Formula  Space group  Case  Method  Remark  Result
SiO2(101) (α-cristobalite, single SiOH: 4.9 nm⁻²)  -  Cu atom (in C5HCuF6O2; bonded to 2 O, and to O of the surface) of the adsorbed product of the step O-H* + Cu(hfac)2 → O-Cu(hfac)* + Hhfac, θ = 0.61 nm⁻²  r²SCAN+rVV10  the product may have lower forms  shortest Cu–O bond length 1.87 Å; longest Cu-O bond distance 1.92 Å; Cu(adsorbate)-O(surface) bond distance 1.78 Å; height z (z = 0 at the top heavy atom of the adsorbate-free surface) 1.0 Å
a-GaZnO (Ga:Zn = 1:2)  -  O atom (bonded to 1 Ga and 3 Zn; 3.77 Å from the defect) at an O vacancy holding one H (charge -1; as H on metal; the missing O was bonded to 1 Ga and 3 Zn; nearest metals Ga at 1.7 Å, Zn at 1.9 Å, Zn at 2.1 Å, Zn at 2.3 Å and Ga at 3.5 Å)  LAK on r²SCAN geometries  such values missed their lab check; a learned potential made the glass; metals trap two of the electrons, and in HSE06 such forms are almost never as stable as charge +1  C_Q (e²qQ/h) of ¹⁷O 2.37 MHz
H2(ads) → 2 H(ads) on Ru(0001) with 11.8 preadsorbed F atoms per nm²  -  A = 1.02 nm²  RPBE//rev-vdW-DF2  it binds differently on the clean surface  coverage-induced shift of the transition-state energy from its clean-surface value, both relative to the gas phase 1.24 eV
theta-aluminum oxide  -  H interstitial (H_i), net spin moment: 0 μB for charge +1, 1 μB for charge 0  HSE06 + one-dimensional multiphonon theory  one charge is never the lowest (negative U); such values missed their lab check badly, and real capture can be far faster  σp(T = 300 K) for direct multiphonon capture of a hole at a defect of charge 0 3.6e-17 cm²; σp(T = 150 K) for direct multiphonon capture of a hole at a defect of charge 0 3.9e-17 cm²; σp(T = 450 K) for direct multiphonon capture of a hole at a defect of charge 0 4.4e-17 cm²; nonradiative hole capture coefficient at room temperature, direct multiphonon emission, for a centre initially in charge state 0 1.6e-10 cm³/s; thermal activation energy of σp near 300 K, hole capture by the defect in charge state 0 0.01 eV
In-Ga-Zn oxide (amorphous, 2:1:3 metal atomic ratio)  -  O atom (bonded to 1 In and 2 Zn at 1.90 to 2.11 Å), pristine structure from quench run 4  r²SCAN with semicore states  such values missed their lab check; a learned potential made the glass  C_Q (e²qQ/h) of ¹⁷O 3.50 MHz
IrAl  Pm-3m  Pt diffusion via vacancies, replacing iridium, with an iridium-site vacancy as its partner  RPBE on r²SCAN geometries  not checked against measurements  solute–vacancy binding energy (positive = attractive) 0.14 eV
aqueous oxidation of the Si-H bond of SiH2(NH2)-H (a cluster model of hydrogen-rich nitride or polysilazane) by peracetic acid  -  multistep oxidation in 1 M etchant with 3 extra explicit solvent waters  ωB97M-V/C-PCM//B3LYP-D4  this method missed its lab check; probably overstates the barrier, as another protonated group would leave first  overall free-energy barrier ΔG‡ (25 °C, largest climb from the reactants or any earlier minimum) 70.9 kJ/mol; log10 of the per-bond transition state theory rate in s⁻¹ at 25 °C in 1 M etchant 0.4
single Al atom adsorbed on free-standing puckered SnS monolayer  -  -  dielectric-dependent range-separated hybrid r²SCAN  a further charge may be stable  q at EF = E_VBM + Eg/2 1 e; upper limit of the stable charge-state range 2 e; lowest accessible stable charge state q -1 e
bixbyite dysprosia  -  Cr interstitial (Cr_i)  hybrid DFT (HSE06)  a lower state may be missing; this method missed its lab check on levels  no-phonon line energy for hole trapping by the defect in charge state +2 2.86 eV; relaxation energy for hole capture in charge state +2 1.75 eV; mean phonon energy ħω for hole capture at q = +2 49 meV; lower limit on the Huang–Rhys factor for hole capture by a center of charge +2 35.4; classical barrier ΔEb for non-radiative hole capture in the +2 charge state 0.18 eV; luminescence band maximum for radiative capture of a hole by the defect with charge +2 1.11 eV
(2×1)-reconstructed Si(100) surface with each dimer atom capped by one F  -  C atom (in C8H24N4Zr; bonded to 3 H and N; one of 8 alike) of reacted Zr(NMe2)4 (split into C4H12F2N2Zr (with F2 from the slab, with no bond to the surface) and 2 × C2H6N (on Si)), θ = 0.85 nm⁻²  PBEsol ΔSCF on r²SCAN+rVV10 geometries  not checked against measurements; other products may be lower  carbon 1s core-level binding-energy shift relative to gas-phase TDMAZ C bonded to 3 H and N, averaged over 8 atoms 0.08 eV
amorphous HfO2 with 6.7 OH groups/nm²  -  surface O atom (bonded to Hf, and to Si of the adsorbate; accepting an H bond from O; level with the adsorbate-free surface's top heavy atom) beside reacted SiH3Cl (split into SiH3 (on O) and Cl (on Hf)), θ = 0.84 nm⁻²  r²SCAN on r²SCAN+rVV10 geometries  one small patch, and a learned potential made the glass; other products may be lower  O Bader charge (ground state) -1.49 e; Bader charge of O with the core hole (hole charge included) -0.86 e
the reaction SiH3CH3* → SiH2CH3* + H* on Ni/Si-terminated NiSi(111) precovered with 1.9 dmap per nm²  -  1.54 nm² cell, dmap: 1-dimethylamino-2-propoxide  rev-vdW-DF2  the layer has a lower arrangement that the search missed; the saddle has no imaginary mode on a rigid slab; the barrier may be too low, as DFT didn't follow the whole path  Si–H distance in the transition state, breaking bond 1.87 Å; net adsorbate charge at the transition state from Bader analysis -0.05 e; ZPE correction to Ea,fwd -0.03 eV